Calculated properties

1. Zn₁₅AlS₁₀Te₆ (space group P1): B1WC calculated max. energy gap near E_F 1.392 eV, calculated highest occupied to lowest unoccupied eigenvalue gap 0.000 eV
2. Zn₃Hg₂S₃Se₂ (space group R3m): HSE calculated max. energy gap near E_F 0.882 eV, calculated highest occupied to lowest unoccupied eigenvalue gap 0.882 eV